Calculated properties

Task: estimate the DD-PBE0 on HSE06 geometries result for Si incorporated on the Al sublattice neighboring Ge incorporated on the Al sublattice in corundum (alumina) (charge +1, spin 1/2, about C1 symmetry, nucleus: Ge with 5 O at 1.87 to 2.14 Å, part of the defect and with the most spin) (remark: this charge is never the stable one).
Answer: CQ(⁷³Ge) -19.5 MHz and spin density integrated over the atom's Voronoi cell 0.404 electrons

Task: estimate the PBEsol on HSE06 geometries result for Ge incorporated on the Zr sublattice neighboring C incorporated on the O sublattice in m-zirconia (charge -1, spin 1/2, on the O site with 4 Zr at a mean 2.21 Å, about C1 symmetry, nucleus: Ge with 3 O at 1.81 to 1.87 Å and 1 C at 1.91 Å, part of the defect, 1.91 Å from the atom with the most spin) (remark: this charge is never the stable one).
Answer: CQ(⁷³Ge) 70.9 MHz and spin density integrated over the atom's Voronoi cell -0.002 electrons